Computed values

Calculations on cyclo[CH(SiH2)CHCHCHCH]* splitting into cyclo[CH(SiH)CHCHCHCH]* and H* on Si-terminated HfSi(210) (lattice axes b < c < a) with RPBE//rev-vdW-DF2 (remark: not checked against measurements) yield a reaction energy relative to isolated adsorbed species, without coadsorbate interactions of -0.26 eV.
Calculations on Mo at an interstitial site in tetragonal Ta4N5 [I4/m] with r²SCAN (remark: not checked against measurements) yield an E_sol(Mo) vs. bulk Mo of 2.03 eV.
Calculations on the gas-phase abstraction ScCp2Cl + CH3 → ScCp2 + CH3Cl with ωB97X-D3(BJ) yield a ΔrS(298 K, 1 bar) of 9.0 J/(mol K) and a ZPE contribution to the enthalpy of reaction of 10.4 kJ/mol.
Calculations on Al on the Zr site next to Y on the Zr site in HZO [Pc] (polar orthorhombic phase, Hf and Zr in alternate (001) planes, charge -1, spin 1/2, about C1 symmetry, nucleus: Y with 8 O at 2.14 to 3.04 Å, part of the defect, 2.58 Å from the atom with the most spin) with HSE06 (remark: this charge is never the stable one) yield a local spin population from Voronoi analysis of 0.001 electrons, a net p-electron spin within the atom's projector augmented-wave sphere of 0.002 electrons, a Nd↑ − Nd↓ in the atom's PAW sphere of -0.001 electrons and a f-orbital spin population in the atom's PAW sphere of 0.001 electrons.
With ωB97M-V/C-PCM//B3LYP-D4, we obtain for the aqueous cleavage of the Si-O bond of Si(OPO(OH)2)(OSiH3)2-OSiH3 (a cluster model of SiO2) by water (helped by H3PO4) (3 additional explicit H₂O, etchant at 1 mol L⁻¹, associative reaction path) (remark: this method missed its lab check) a Gibbs free energy of the product complex relative to the separated reactants at 25 °C of 11.5 kJ/mol.
With RPBE on rescaled r²SCAN geometries, we obtain for a free-standing 2.94 nm thick (110) film of MoSi2 [I4/mmm] (13 atomic layers, with 5.6 H atoms/nm² adsorbed in an ordered layer on the top face) a density of states at the Fermi energy per conductor atom of 0.197 states/(eV atom).
With PBEsol on HSE06 geometries, we obtain for Mn on the Ga site next to Li at an interstitial site in gallium nitride (charge +1, spin 2, about C1 symmetry, nucleus: N with 1 Li at 1.93 Å, 3 Ga at 1.95 to 1.99 Å and 1 Mn at 2.13 Å, 2.13 Å from the atom with the most spin) a ¹⁴N isotropic hyperfine coupling constant of 5.60 MHz, a ¹⁴N dipolar HFCC A_dip (A∥ = A_iso + 2A_dip) of 0.67 MHz, a CQ(¹⁴N) of -0.77 MHz and a local spin population from Voronoi analysis of 0.083 electrons.
Calculations on an O atom (bonded to 3 In; 3.21 Å from the defect) at an O vacancy (charge 0; the missing O was bonded to 3 In and 1 Zn; nearest metals In at 2.0 Å, In at 2.2 Å, In at 2.5 Å, Zn at 3.3 Å and In at 3.5 Å) in amorphous In-Zn-O with In:Zn = 5:1 with HSE06 on r²SCAN geometries (remark: such values missed their lab check; a learned potential made the glass; it may ionize in a larger cell) yield a C_Q (e²qQ/h) of ¹⁷O of 5.67 MHz.
With HSE06, we obtain for Os on the Hf site in monoclinic hafnium oxide (charge -1, spin 1/2, about C1 symmetry, nucleus: O with 3 Hf at 2.07 to 2.12 Å, 2.69 Å from the atom with the most spin) a smallest-magnitude principal value of the ¹⁷O hyperfine tensor of -26.4 MHz, an intermediate-magnitude principal value of the ¹⁷O hyperfine tensor of -26.4 MHz, a ¹⁷O principal hyperfine coupling constant (largest in magnitude) of -47.8 MHz and a core spin-polarisation contribution to A_iso(¹⁷O) of 5.32 MHz.
With rev-vdW-DF2, we obtain for the band of the Ge-H stretch of GeH bonded to three Ge (one mode per cell) at the reacting site after the step SiH3CH3(g) → SiH2CH3* + H* (at the two atoms of one dimer (bare Ge and bare Ge)) on clean Ge(001)-(2×1) surface (computational cell 2.6 nm² in area) (remark: the product may have lower forms) a harmonic wavenumber of 1937 1/cm.
Calculations on SiH2I2* dissociation to SiHI2* and H* on C54-phase TiSi2(131) with mixed Si/Ti termination (indexed with a < b < c) with r²SCAN+rVV10//rev-vdW-DF2 (remark: the same calculation in rev-vdW-DF2 missed its lab check; it probably has a faster way to split) yield a transition-state energy relative to the gas-phase reactant of -1.88 eV.
Calculations on Ni at an interstitial site in α-alumina [R-3c] (charge +3, spin 1/2, about Ci symmetry, nucleus: Ni with 6 O at 1.85 to 1.98 Å and 2 Al at 2.27 to 2.28 Å, part of the defect and with the most spin) with r²SCAN on HSE06 geometries (remark: transition-metal guests' couplings missed their lab check; the orbital term is left out, and may be large) yield a dipolar hyperfine parameter T for ⁶¹Ni (A∥ = A_iso + 2T) of -66.3 MHz.
Calculations on F on the O site next to N on the O site in cubic yttrium oxide [Ia-3] (charge -1, spin 1/2, about C1 symmetry, nucleus: O with 4 Y at 2.21 to 2.29 Å, 2.25 Å from the atom with the most spin) with DD-PBE0 on HSE06 geometries (remark: this charge is never the stable one) yield an isotropic hyperfine interaction with the oxygen-17 nucleus of -14.8 MHz, an A_dip(¹⁷O) (A∥ = A_iso + 2A_dip) of -3.73 MHz and a local spin population from Voronoi analysis of 0.069 electrons.
Calculations on random substitution of iridium by arsenic in cubic iridium [Fm-3m] (c = 2.9/100 per lattice site) with PBEsol yield a minimum As–As nearest-neighbor distance of 2.98 Å, a shortest As–Ir distance of 2.58 Å and a minimum Ir–Ir nearest-neighbor distance of 2.66 Å.
With B3LYP-D4/C-PCM with no outer waters, we obtain for [Sn(NH2OH)(OH)(H2O)2]⁺(aq) (distorted seesaw, singlet, ligand bound by 1 O on N, protonated at amine N; ligand, in any protonation state: hydroxylamine) an O–H bond length for the most positively charged H of 0.972 Å, a zero-point vibrational energy (ZPVE) of 272.1 kJ/mol and a number of atoms coordinated to Sn of 4.
Calculations on the reaction MoCp2Cl2* + Al(CH3)2* → MoCp2Cl* + Al(CH3)2Cl* on Mo(110) with harmonic transition-state theory on r²SCAN+rVV10//rev-vdW-DF2 (remark: the same calculation in rev-vdW-DF2 missed its lab check on barriers; an adsorbate's ring lies on the surface, and has nearly left its metal; only an estimate, as no saddle converged) yield a common logarithm of the rate constant of the back reaction in s⁻¹ per site, at 300 °C and unit coverages of -23.7.
Calculations on the ligand transfer F* + AlCl(CH3)2 → CH3* + AlFCl(CH3), which hands CH3 to a top Zr atom (originally bonded to 6 F; already with 1 CH3 in place of as many F) on (100) surface of β-ZrF4 (periodic surface cell, 1.54 nm² in area) with r²SCAN+rVV10 yield a Bader charge on the reacting F atom in the transition state of -0.86 e, a Bader charge on the reacting Al atom in the transition state of 2.45 e and a Bader charge on the reacting C atom in the transition state of -0.58 e.
With r²SCAN molecular dynamics, we obtain for the C PKA in hexagonal silicon carbide [P6_3mc] (4H, one of the inequivalent sites, 4 bonds to Si, 192-atom cell, T = 0 K, recoil ~3° off [10-10], 59° off the vector to a bonded neighbor, impact parameter b = 0.7 Å for Si lying 3.5 Å ahead) (remark: not checked against measurements) a TDE for any surviving defect of 31.1 eV and a displacement threshold Td for generating any Frenkel pair of 31.1 eV.
Calculations on CH3CHCH2NCH3(ads) → CH3CHCHNCH3(ads) + H(ads) on Al/Cu-terminated θ-CuAl2(101) with harmonic transition-state theory on optB88-vdW//rev-vdW-DF2 (remark: the same calculation in rev-vdW-DF2 missed its lab check on barriers; the surface itself rearranges) yield a log10 k_fwd (s⁻¹) at 200 °C of 3.8, a log10 k_fwd (s⁻¹) at 300 °C of 5.6 and a log10 k_fwd (s⁻¹) at 400 °C of 6.9.
Calculations on wurtzite GaN with Ca on 8.33% of the cation sites and Nb on 4.17% of the cation sites (stress-free, one quasi-random Ga42Ca4Nb2N48 cell, single domain) with r²SCAN+rVV10 (remark: not checked against measurements) yield an elastic stiffness constant C11 of 307 GPa, an elastic stiffness constant C12 of 130 GPa, an elastic stiffness constant C13 of 110 GPa, an elastic stiffness constant C33 of 311 GPa and an elastic stiffness constant C44 of 81 GPa.
With HSE06 on r²SCAN+rVV10 geometries, we obtain for a free-standing (0001) film of hexagonal La2O3, space group P-3m1, 4 cation layers thick (planes indexed in a 3.9 × 3.9 × 6.1 Å lattice, (2×2) surface mesh, loading of 1 NH3/53 Å² on each face) (remark: not checked against measurements; sensitive to the arrangement of H) a vacuum-level difference ΔE_vac between the two sides (absolute value) of 0.00 eV and a change in ionization potential relative to the bare film (from the bulk VBM, averaged over both surfaces) of -1.10 eV.
With transition-state theory with Eckart tunneling on ωB97M-V//ωB97X-D3(BJ), we obtain for the gas-phase ligand-exchange reaction WBr5 + BCl3 → WBr4Cl + BBrCl2 (remark: not checked against measurements; strong spin-orbit coupling is left out) a log10 rate constant (cm3 molecule-1 s-1, 100 °C, high-P limit) of -18.1, a log10 rate constant (cm3 molecule-1 s-1, 200 °C, high-P limit) of -17.5, a log10 rate constant (cm3 molecule-1 s-1, 300 °C, high-P limit) of -17.2 and a log10 rate constant (cm3 molecule-1 s-1, 400 °C, high-P limit) of -16.9.
With PBEsol, we obtain for the band of the antisymmetric C-H stretch of CH3 bonded to C (2 modes per cell) at the reacting site after the step O-SiMe3* + ZnEt2 → O-ZnEt* + SiMe3Et (earlier: SiMe3(NMe2) binds at O-H and loses NMe2 as HNMe2) on α-cristobalite SiO2(101) with 4.9 single silanols per nm² (1.6 nm² cell) (remark: the product may have lower forms) a mean bond length ⟨r⟩ of the stretching bonds of 1.104 Å.
With r²SCAN+rVV10, we obtain for a tetragonal P4mm PbTiO3(001) ferroelectric capacitor with Pt(001) electrodes under short-circuit boundary conditions (17 cation planes thick, ending in TiO2, fcc Pt strained to fit the film, abrupt single-domain model, with Al in place of all the outermost cations at its top interface, polarized toward the top interface, reached by spontaneous reversal from the opposite polarity, planes counted from the interface that the polarization points away from) (remark: not checked against measurements) an average atoms-in-molecules (AIM) charge per cation in cation layer 7 of 2.30 e, an average atoms-in-molecules (AIM) charge per cation in cation layer 8 of 1.43 e, an average atoms-in-molecules (AIM) charge per cation in cation layer 9 of 2.30 e, an average atoms-in-molecules (AIM) charge per cation in cation layer 10 of 1.43 e, an average atoms-in-molecules (AIM) charge per cation in cation layer 11 of 2.30 e and an average atoms-in-molecules (AIM) charge per cation in cation layer 12 of 1.43 e.